DFT results

Within (RPA+rSE)@PBEsol//r2SCAN+rVV10, the reaction HF(g) → HF(surface, split or whole) on NH2/NH3-terminated GaN(0001) (3:1, one ligand on every top Ga) after HF adsorption at 3.8 nm⁻² (1.05 nm² cell) (remark: not checked against measurements; the polar slab has an unscreened field) is found to have an integral reaction energy at this coverage, averaged from zero coverage of -1.46 eV.

Within rev-vdW-DF2//r2SCAN+rVV10, the reaction 1/2 Br2(g) → Br(surface) on 7.5 Br/nm² adsorbed on the initially bare 4H-SiC (11-20) surface (1.07 nm² cell) (remark: r2SCAN+rVV10 missed its lab check on metals) is found to have an integral reaction energy at this coverage, averaged from zero coverage of -1.59 eV and a ΔE_r averaged over the coverage interval starting at 3.7 nm⁻² and ending at this coverage of -1.44 eV.

Within r2SCAN+rVV10, the reaction HCl(g) → HCl(surface, split or whole) on restructured hexagonal La2O3(0001) surface, hydroxylated with OH groups, onto which 6.7 HCl per nm² have been adsorbed (1.20 nm² cell) (remark: not checked against measurements; a rebuilt layer, which a real surface needn't reach) is found to have a ΔE_r averaged over the coverage interval starting at 5.0 nm⁻² and ending at this coverage of -1.72 eV.

The reaction 1/2 F2(g) → F(surface) on F-covered HfN(100) at a coverage of 9.8 F atoms/nm², starting from the clean surface (0.81 nm² cell) was studied in rev-vdW-DF2//r2SCAN+rVV10 (remark: not checked against measurements; a rebuilt layer, which a real surface needn't reach; r2SCAN+rVV10's magnetism here may be an artefact), where its integral reaction energy at this coverage, averaged from zero coverage equals -4.88 eV and its ΔE_r averaged over the coverage interval starting at 7.4 nm⁻² and ending at this coverage equals -4.68 eV.

Within RPBE//r2SCAN+rVV10, the reaction HF(g) → F(surface) + 1/2 H2(g) on F/Pd(111) with 1.3 F atoms nm⁻² adsorbed on the originally clean surface (0.79 nm² cell) (remark: r2SCAN+rVV10 missed its lab check; its electronic state is in doubt; r2SCAN+rVV10's magnetism here may be an artefact) is found to have an integral reaction energy at this coverage, averaged from zero coverage of 0.93 eV.

The reaction HBr(g) → Br(surface) + 1/2 H2(g) on Br/Al(100) with 9.4 Br atoms nm⁻² adsorbed on the originally clean surface (1.27 nm² cell) was studied in rev-vdW-DF2//r2SCAN+rVV10 (remark: r2SCAN+rVV10 missed its lab check; a rebuilt layer, which a real surface needn't reach), where its integral reaction energy at this coverage, averaged from zero coverage equals -1.38 eV.

The reaction O(surface) + Br2(g) → 2 Br(surface) + 1/2 O2(g) on Br-substituted m-WO3(001), initially bare, with 3.7 O per nm² removed and 2 Br added for each (1.08 nm² cell) was studied in RPBE//r2SCAN+rVV10 (remark: not checked against measurements), where its integral reaction energy at this coverage, averaged from zero coverage equals 1.67 eV.

The reaction S(g) → S(surface) on initially bare W(110), after adsorbing 1.2 S per nm² (0.85 nm² cell) was studied in r2SCAN+rVV10 (remark: this method missed its lab check), where its integral reaction energy at this coverage, averaged from zero coverage equals -6.52 eV.

The reaction O(surface) + 2 HF(g) → 2 F(surface) + H2O(g) on initially bare rutile SnO2(110), after replacing 2.3 O per nm² by 2 F each (1.29 nm² cell) was studied in r2SCAN+rVV10 (remark: not checked against measurements; sensitive to the slab's thickness), where its integral reaction energy at this coverage, averaged from zero coverage equals -2.15 eV and its ΔE_r averaged over the coverage interval starting at 1.6 nm⁻² and ending at this coverage equals -1.98 eV.

The reaction H(surface) + HF(g) → F(surface) + H2(g) on Ge(111) with top-site H termination (one H per top Ge atom) and 2.4 F per nm² substituted for H (1.25 nm² cell) was studied in RPBE//r2SCAN+rVV10 (remark: r2SCAN+rVV10 missed its lab check on metals), where its integral reaction energy at this coverage, averaged from zero coverage equals -0.32 eV and its ΔE_r averaged over the coverage interval starting at 0.8 nm⁻² and ending at this coverage equals -0.30 eV.

The reaction HF(g) → HF(surface, split or whole) on (0001) surface of β-Si3N4 carrying 6.0 fluorine atoms and 6.0 NH groups per nm², following HF adsorption to a coverage of 4.0 nm⁻² (1.50 nm² cell) was studied in r2SCAN+rVV10 (remark: not checked against measurements; a rebuilt layer, which a real surface needn't reach), where its ΔE_r averaged over the coverage interval starting at 2.7 nm⁻² and ending at this coverage equals -0.97 eV.

The reaction 1/2 Cl2(g) → Cl(surface) on initially bare Au(111), after adsorbing 3.4 Cl per nm² (0.87 nm² cell) was studied in RPBE//r2SCAN+rVV10 (remark: r2SCAN+rVV10 missed its lab check), where its integral reaction energy at this coverage, averaged from zero coverage equals -0.52 eV and its ΔE_r averaged over the coverage interval starting at 1.1 nm⁻² and ending at this coverage equals -0.51 eV.